Calculations on neutral H at an interstitial site in hexagonal HfRh₆Ge₃P [P-6m2] (relative to the pure elements, supercell of 33 atoms) with rev-vdW-DF2 (remark: doubtful: it includes the strain energy of another functional's geometry) yield a defect formation energy of 0.57 eV.

With rVV10, we obtain for neutral antisite W on the Se sublattice (site 2 of 4) in orthorhombic NbWMo₂Se₈ [Imm2] (relative to the pure elements, supercell of 24 atoms) a defect formation energy of 4.98 eV.

Calculations on the neutral O vacancy (site 3 of 3) in monoclinic LaInO₃ [P2₁/m] (relative to the pure elements, supercell of 30 atoms) with HSE06 yield a defect formation energy of 3.91 eV.

Calculations on the neutral Pt vacancy (site 1 of 4) in tetragonal Ca₂Pt₇ZnP₃ [I-4m2] (relative to the pure elements, supercell of 26 atoms) with rev-vdW-DF2 (remark: doubtful: it includes the strain energy of another functional's geometry) yield a defect formation energy of 1.51 eV.

With r²SCAN, we obtain for the neutral Ru vacancy (8-fold site) in tetragonal WRu₅Si₄ [P4/mmm] (relative to the pure elements, supercell of 40 atoms) a defect formation energy of 2.55 eV.

Calculations on the neutral Al vacancy (next to 4 Al, 2 Cu, 6 Ni and 2 Ti) in orthorhombic TiNi₂CuAl₂ [Amm2] (relative to the pure elements, supercell of 24 atoms) with r2SCAN+rVV10 yield a defect formation energy of 2.21 eV.

Calculations on neutral antisite S on the Se sublattice (site 3 of 3) in monoclinic In₈Te₃Se₃S₂ [Pm] (relative to the pure elements, supercell of 32 atoms) with SevenNet-l3i5+D3(BJ) (machine-learned potential) yield a defect formation energy of -0.23 eV.

Calculations on a neutral Rh vacancy (site 2 of 4) in kingstonite (Rh3S4) [C2/m] (42-atom cell, S-rich) with HSE06 (remark: doubtful: it includes the strain energy of another functional's geometry) yield a defect formation energy of 2.83 eV.

Calculations on a neutral P vacancy in CoPTe [Pmn21] (24-atom cell, from the pure elements) with r²SCAN yield a defect formation energy of 2.31 eV.

With PET-OMat-S (machine-learned potential), we obtain for the neutral Sc vacancy (site 1 of 2) in tetragonal YSc₂In₃N₆ [P4mm] (relative to the pure elements, supercell of 48 atoms) a defect formation energy of 8.36 eV.

Calculations on a neutral Al vacancy (next to 4 Cu and 4 Rh) in Rh3CuAl4 [Pmmm] (32-atom cell, from the pure elements) with HSE06 (remark: doubtful: it includes the strain energy of another functional's geometry) yield a defect formation energy of 2.16 eV.

Calculations on a neutral Al-on-W antisite in Ti4WAl2C3 [R3m] (40-atom cell, from the pure elements) with PET-MAD-S 1.6 (machine-learned potential) yield a defect formation energy of 0.65 eV.

Calculations on the neutral Ge vacancy in rhombohedral Zn₂GeO₄ [R-3] (relative to the pure elements, supercell of 42 atoms) with r²SCAN yield a defect formation energy of 10.15 eV.

With MACE-MPA-0 (machine-learned potential), we obtain for neutral antisite Si on the C sublattice (4-fold site) in trigonal ordered Ge₂.₅Si₂.₅C [P3m1] (relative to the pure elements, supercell of 36 atoms) a defect formation energy of -1.51 eV.

With SOGGA, we obtain for the neutral F vacancy (site 2 of 2) in monoclinic SnI₂O₆F₂ [P2₁] (relative to the pure elements, supercell of 44 atoms) (remark: doubtful: it includes the strain energy of another functional's geometry) a defect formation energy of 4.25 eV.

Calculations on neutral antisite Ge on the Sn sublattice in rhombohedral ordered Sn₀.₁₂₅Ge₀.₇₅Si₀.₁₂₅ [R3] (relative to the pure elements, supercell of 32 atoms) with PBEsol yield a defect formation energy of -0.04 eV.

With PBEsol, we obtain for the neutral Rh vacancy in tetragonal La₂Rh₂Pd₄B [P4/mmm] (relative to the pure elements, supercell of 36 atoms) (remark: doubtful) a defect formation energy of 1.55 eV.

With HSE06, we obtain for the neutral Zn vacancy in triclinic LaZnGa₃ [P-1] (relative to the pure elements, supercell of 30 atoms) (remark: doubtful: it includes the strain energy of another functional's geometry) a defect formation energy of 0.47 eV.

With BEEF-vdW, we obtain for a neutral Pt-on-Sb antisite (site 2 of 3) in Sr2PtNi3Sb4 [P-4m2] (30-atom cell, from the pure elements) (remark: doubtful: it includes the strain energy of another functional's geometry) a defect formation energy of 0.11 eV.

Calculations on neutral antisite Zr on the Ta sublattice in rhombohedral Zr₃TaN₄ [R-3m] (relative to the pure elements, supercell of 32 atoms) with MACE-MPA-0 (machine-learned potential) yield a defect formation energy of -1.47 eV.

With LDA, we obtain for the neutral C vacancy in hexagonal Y₂CSe [P6₃/mmc] (relative to the pure elements, supercell of 32 atoms) (remark: doubtful: it includes the strain energy of another functional's geometry) a defect formation energy of 0.84 eV.

Calculations on the neutral Pt vacancy in tetragonal Zr₂PtGa₂ [P4/mbm] (relative to the pure elements, supercell of 30 atoms) with MS1 (remark: doubtful: it includes the strain energy of another functional's geometry) yield a defect formation energy of 4.21 eV.

With LAK, we obtain for the neutral Y vacancy in tetragonal Mg₂YSi₂ [P4/mmm] (relative to the pure elements, supercell of 30 atoms) (remark: doubtful: it includes the strain energy of another functional's geometry) a defect formation energy of 3.44 eV.

With r²SCAN, we obtain for a neutral Sb-on-In antisite (4-fold site) in AgIn4SbSe8 [R3m] (28-atom cell, from the pure elements) a defect formation energy of 1.46 eV.

With rev-vdW-DF2, we obtain for a neutral Hf vacancy in HfRhPdSn [F-43m] (32-atom cell, from the pure elements) (remark: doubtful: it includes the strain energy of another functional's geometry) a defect formation energy of 1.79 eV.

Calculations on the neutral Ga vacancy (next to 7 Ga, 2 Ni and 2 Sc) in tetragonal Sc₂CoNiGa₁₀ [P4/mmm] (relative to the pure elements, supercell of 28 atoms) with PET-MAD-S 1.6 (machine-learned potential) yield a defect formation energy of 0.94 eV.

Calculations on neutral antisite B on the As sublattice in rhombohedral GaBPAs [R3m] (biaxially strained by -1.2% in the (0001) plane (ordered-cell indices), supercell of 28 atoms, chemical potentials of the pure elements) with r²SCAN (remark: doubtful: it includes the strain energy of another functional's geometry) yield a defect formation energy of 2.69 eV.

With r2SCAN+rVV10, we obtain for neutral antisite Si on the Ge sublattice in orthorhombic Sc₃Ni₄Ge₂Si₂ [Immm] (relative to the pure elements, supercell of 33 atoms) a defect formation energy of -0.01 eV.

With r²SCAN, we obtain for neutral antisite vanadium on the Mo sublattice (next to 6 Te) in trigonal Mo₂V₂S₅Te₃ [P3m1] (relative to the pure elements, supercell of 36 atoms) (remark: doubtful: it includes the strain energy of another functional's geometry) a defect formation energy of 0.00 eV.

Calculations on a neutral Rb-on-Cs antisite in CsRbHgTe [F-43m] (32-atom cell, from the pure elements) with LAK (remark: doubtful: it includes the strain energy of another functional's geometry) yield a defect formation energy of 0.01 eV.

With PBEsol, we obtain for the neutral O vacancy in hexagonal Ti₂AlO [P6₃/mmc] (relative to the pure elements, supercell of 32 atoms) a defect formation energy of 5.28 eV.

Calculations on a neutral Ga-on-In antisite (site 4 of 4) in In4GaAl2As7 [R3m] (42-atom cell, from the pure elements) with MACE-MPA-0 (machine-learned potential) yield a defect formation energy of -0.23 eV.